Simulation summary

orthorhombic SrPdPt [Imma] was studied in AM05 (remark: doubtful: it includes the strain energy of another functional's geometry), where its formation energy from the elements equals -0.68 eV/atom.

tetragonal CrSi₂ [I4/mmm] was studied in r2SCAN, where its density of states within about 0.4 eV of the Fermi energy equals 0.106 states/eV per atom.

Within PBEsol, the (10-10) surface of wurtzite ZnSe [P63mc] (7.0 Å film) (remark: doubtful: it includes the strain energy of another functional's geometry) is found to have a surface energy per unit area of 0.35 J m⁻². Measurements on ZnSe (F-43m) find a surface energy of 0.6 J/m² ((110) face, fracture energy, fracture experiments).

Within PBE+D3(BJ), trigonal ordered GaTe₀.₅Se₀.₅ [P3m1] is found to have a lattice constant a of 3.938 angstrom, a cell parameter along the c axis of 16.15 angstrom, a ρ of 5.298 g/cm^3, a mean nearest-neighbour (NN) spacing of 2.517 angstrom and an average interlayer spacing of 8.075 angstrom.